With DFT-r2SCAN, we obtain for the point defect Fe$_{\mathrm{Co}}$ in CoNb$_2$Si$_2$ [C2/m] (1 in 6) a N(E) within ~0.4 eV of E$_F$ of 0.523 states/eV per atom.

Calculations on the neutral point defect V$_{\mathrm{Hf}}$ in CHf$_2$Se MAX phase (32-atom cell) with r2SCAN+SOC yield a N(E) within ~0.4 eV of E$_F$ of 0.213 states/eV per atom.